Computed values

Within a mean-field microkinetic model on rev-vdW-DF2 (worse than guessing on published processes), thermal ALD of iridium from cyclopentadienylbis(ethylene)iridium(I) and CH3CH(CH3)OH on Ir(111) (doses: 10 Pa for 2 s then 100 Pa for 10 s, with 5 s purges) (remark: this model missed its lab check; the model has no sink for the precursor's carbon, so any that stays limits growth; no growth of Ir, with solid C favoured; that may be false, as this functional puts deposition too far uphill) is found to have a net Ir gain per ALD cycle at a substrate temperature of 100 °C of 0.00 atoms/nm², a net Ir gain per ALD cycle at a substrate temperature of 200 °C of 0.00 atoms/nm², a net Ir gain per ALD cycle at a substrate temperature of 300 °C of 0.00 atoms/nm² and a net Ir gain per ALD cycle at a substrate temperature of 400 °C of 0.00 atoms/nm².